Computed values

| Crystal | Case | Functional | Remark | Result |
|---|---|---|---|---|
| H₃PO₄-assisted aqueous reaction Si(OSiH₃)₃-NHSiH₃ + H2O (Si–N cleavage, Si oxynitride cluster model) | with 3 extra explicit water molecules and 1 M etchant, via an associative route | PBE0-D3(BJ)/SMD//B3LYP-D4 | this method missed its lab check | relative Gibbs energy of the pre-reactive complex (25 °C, separated reactants as zero) 22.8 kJ mol⁻¹; activation free energy from the separated reactants to the first transition state (Si–O bond formation) at 25 °C 67.7 kJ mol⁻¹; Gibbs free energy of the first intermediate (adduct) relative to the separated reactants at 25 °C 46.9 kJ mol⁻¹; ΔG of TS2 vs. separated reactants (H transfer, 25 °C) 47.5 kJ mol⁻¹; Gibbs free energy change from the separated reactants to the second intermediate, an adduct, at 25 °C 20.1 kJ mol⁻¹; Gibbs free energy of TS3 (Si-N bond cleavage) relative to the separated reactants at 25 °C 31.9 kJ mol⁻¹ |
| Si-Si scission by OH⁻(aq) (Si model cluster: Si(SiH₃)F₂-SiH₃) | with 3 extra explicit water molecules and 1 M etchant, via an associative route | LC-ωPBE-D3(BJ)/SMD//B3LYP-D4 | this method missed its lab check | relative Gibbs energy of the pre-reactive complex (25 °C, separated reactants as zero) 34.1 kJ mol⁻¹; free energy of TS1 with respect to the isolated reactants at 25 °C (Si–O formation with 2 H transfers) 35.5 kJ mol⁻¹; Gibbs free energy of the first intermediate (adduct) relative to the separated reactants at 25 °C -51.9 kJ mol⁻¹; ΔG(TS2, Si–Si cleavage) vs. separated reactants at 25 °C 7.9 kJ mol⁻¹; relative Gibbs energy ΔG of INT2 (bond cleaved, incoming group bound to the central atom, 25 °C, separated reactants as zero) -1.8 kJ mol⁻¹; G(TS3, 2 H transfers) − ΣG(isolated reactants) at 25 °C 0.9 kJ mol⁻¹ |